Calculated properties

Within r²SCAN, the (101) surface of PtS (P42/m) (ending in Pt over 2 S) is found to have an outward relaxation of surface Pt atoms relative to the slab center of -0.29 Å. The (111) surface of Co2MnAl (Fm-3m) (ending in half a plane of Mn over Co) was studied in r²SCAN, where its outward relaxation of surface Mn atoms relative to the slab center equals -0.03 Å. Within r²SCAN+rVV10, the (110) surface of In2AsP (I-42d) (ending in In2AsP over In2AsP) is found to have an outward relaxation of surface In atoms relative to the slab center of -0.45 Å, an outward relaxation of surface As atoms relative to the slab center of 0.28 Å and an outward relaxation of surface P atoms relative to the slab center of 0.22 Å. The (100) face of TlPrMo₂O₈ (P4/nnc) (terminated by 2 O, with 2 O and TlPrMo₂ beneath) was studied in r²SCAN, where its outward relaxation of surface O atoms relative to the slab center equals -0.01 Å. The (110) face of Bi₄O₇ (P-1) (Bi-terminated, with O beneath) was studied in r²SCAN, where its outward relaxation of surface Bi atoms relative to the slab center equals -0.13 Å. The (110) face of PuOsB₄ (Cmmm) (terminated by 2 B, with Pu beneath) was studied in r²SCAN, where its outward relaxation of surface B atoms relative to the slab center equals -0.14 Å. Within r²SCAN, the (100) face of Ba₂Cu₂Cd₂S₅ (C2/m) (Ba-terminated, with S beneath) is found to have an outward relaxation of surface Ba atoms relative to the slab center of -0.35 Å. Within r²SCAN+rVV10, the (10-14) face of RbGdS₂ (R-3m) (S-terminated, with RbGd beneath) is found to have an outward relaxation of surface S atoms relative to the slab center of -0.03 Å. The (010) face of CsCO₂N₆ (P2₁/c) (O-terminated, with CsN beneath) was studied in r²SCAN, where its outward relaxation of surface O atoms relative to the slab center equals 0.05 Å. Within r²SCAN, the (001) face of BaSr₂FeO₅ (Immm) (Sr-terminated, with O beneath) is found to have an outward relaxation of surface Sr atoms relative to the slab center of -0.18 Å. The (010) face of TiAsSe (Immm) (terminated by half a layer of As, with TiSe beneath) was studied in r²SCAN, where its outward relaxation of surface As atoms relative to the slab center equals -0.01 Å. Within r²SCAN, the (100) face of 4M-YSeF (F-terminated, with Y beneath) is found to have an outward relaxation of surface F atoms relative to the slab center of 1.15 Å. Within r²SCAN, the (-131) face of Pr₂Mn₃Sb₄S₁₂ (P-1) (S-terminated, with PrSb beneath) is found to have an outward relaxation of surface S atoms relative to the slab center of 0.05 Å. Within r²SCAN+rVV10, the (100) face of pentahydroborite (CaB₂O(OH)₆·2H₂O) (H-terminated, with O beneath) is found to have an outward relaxation of surface H atoms relative to the slab center of 0.26 Å. Within r²SCAN, the (0001) face of Mg₃Nb₆O₁₁ (P-3m1) (terminated by half a layer of Mg, with Mg and 3 O beneath) is found to have an outward relaxation of surface Mg atoms relative to the slab center of -0.06 Å. Within r²SCAN, the (10-10) face of Hf₆NiSb₂ (P-62m) (Hf-terminated, with Sb beneath) is found to have an outward relaxation of surface Hf atoms relative to the slab center of -0.30 Å. The (010) surface of Ba(O2)2 (P21/c) (ending in O over O and Ba) was studied in r²SCAN, where its outward relaxation of surface O atoms relative to the slab center equals 0.03 Å. Within r²SCAN, the (001) face of CaAg₂ (Imma) (Ca-terminated, with 2 Ag beneath) is found to have an outward relaxation of surface Ca atoms relative to the slab center of -0.28 Å. The (010) face of CrNbO₄ (C2/m) (CrNbO₄-terminated, with CrNbO₄ beneath) was studied in r²SCAN+U, where its outward relaxation of surface Nb atoms relative to the slab center equals -0.11 Å and its outward relaxation of surface Cr atoms relative to the slab center equals -0.04 Å. The (100) face of Fe₄Ir (I4/m) (Fe-terminated, with Fe and Ir beneath) was studied in r²SCAN, where its outward relaxation of surface Fe atoms relative to the slab center equals -0.15 Å. The (010) face of ordered Hg₀.₂₅Zn₀.₇₅Se (Pmn2₁) (Zn₂Se₂-terminated, with Se beneath) was studied in r²SCAN+rVV10, where its outward relaxation of surface Zn atoms relative to the slab center equals -0.59 Å and its outward relaxation of surface Se atoms relative to the slab center equals 0.19 Å. Within r²SCAN+rVV10, the (20-3) face of SnC₂O₄ (C2/c) (O-terminated, with C beneath) is found to have an outward relaxation of surface O atoms relative to the slab center of -0.52 Å. The (01-12) face of Sr₂Pd₃Ge (R-3m) (terminated by half a layer of PdGe, with Sr beneath) was studied in r²SCAN, where its outward relaxation of surface Pd atoms relative to the slab center equals -0.22 Å and its outward relaxation of surface Ge atoms relative to the slab center equals -0.38 Å. The (110) surface of Zn3Sb2 (C2/m) (ending in Sb over Zn) was studied in r²SCAN+rVV10, where its outward relaxation of surface Sb atoms relative to the slab center equals -0.04 Å.